## amorphous Al₂O₃ on an amorphous SiO₂ substrate, O atom (bonded to 2 Si at 1.55 to 1.68 Å with an angle of 146°; 2.4 Å from the defect's centre; 6.4 Å into the amorphous SiO2 from the interface) at an O vacancy (charge +2; 5.9 Å into the amorphous SiO2 from the interface) in a stack
HSE06 ΔSCF results
remark: atoms' shifts narrowly missed their lab check; one small model of the interface; includes this model's interface dipole
core-level O 1s binding-energy shift (relative to the mean line inside the amorphous Al2O3 without the defect): 4.02 eV

## isolated neutral Zn–Sn atom pair, energetically lowest electronic state obtained
scalar-relativistic r2SCAN results
energy of the next electron configuration found above the lowest (2.4 Å apart): 0.97 eV

## gaseous GeF4(SMe2), name: (dimethyl sulfide)tetrafluorogermanium
ωB97X-D3(BJ) results
largest F-Ge-S angle: 176 degrees

## low-density amorphous structure of InGaZnO₄ at 5.24 grams per cubic centimetre, In atom (bonded to 5 O and 1 H; to 6 O without the defect; 1.99 Å from the defect) at an O vacancy holding one H (charge -1; as H on metal; the missing O was bonded to 2 In and 2 Zn; nearest metals Zn at 2.1 Å, In at 2.2 Å, In at 2.3 Å, Zn at 2.3 Å and Ga at 3.4 Å)
HSE06 on r2SCAN geometries results
remark: such values missed their lab check, which had only other elements; a learned potential made the glass; it may ionize in a larger cell; metals trap two of the electrons, and in HSE06 such forms are almost never as stable as charge +1
quadrupole coupling C_Q of ¹¹⁵In: -178 MHz

## hydroxylated α-Al2O3(0001), with 15.3 bridging OH per nm², C atom (in C13H17HfO; bonded to 3 C) of the adsorbed product of the step O-H* + Hf(MeCp)2Me(OMe) → O-Hf(MeCp)2(OMe)* + CH4, coverage 0.73 per nm²
HSE06 ΔSCF on r2SCAN+rVV10 geometries results
remark: not checked against measurements; the product may have lower forms
core-level C 1s binding-energy shift (relative to C bonded to 3 C and Hf in gaseous Hf(MeCp)2Me(OMe)): -2.74 eV

## Ge (Fd-3m) with P on 0.781% of the Ge sites (3.4×10²⁰ cm⁻³), periodic array of neutral dopants, at the undoped r2SCAN lattice, no spin-orbit coupling, conduction band edge taken at L
TASK on r2SCAN geometries results
remark: not checked against measurements
shift on doping of the lowest level into which the conduction band edge splits: -0.262 eV
spectral weight of the lowest level into which the conduction band edge splits: 10 %
shift on doping of the second-lowest level into which the conduction band edge splits: -0.044 eV
spectral weight of the second-lowest level into which the conduction band edge splits: 85 %

## MoP (P-6m2), Mo migration by the vacancy mechanism, self-diffusion, rich limits set by the pure elements or spontaneous vacancies, ignoring other compounds
optB86b-vdW on r2SCAN geometries results
remark: the same calculation in r2SCAN missed its lab check; a structure wasn't relaxed in its final electronic state; a saddle isn't fully relaxed; diffusion in real samples may be far faster
activation energy of diffusion with equilibrium vacancies (Mo-rich): 6.22 eV
activation energy of diffusion with equilibrium vacancies (P-rich): 4.84 eV

## wurtzite CoO(0001) with 5.7 bridging OH per nm² (a model of native cobalt oxide), reaction MoCl5 → MoCl4* + Cl*, 1.40 nm² periodic slab model
r2SCAN+rVV10 results
remark: this method missed its lab check on barriers; a higher saddle may lie on the way; a lower path may exist; other bonds change too
transition-state energy (relative to the separated reactants): -4.08 eV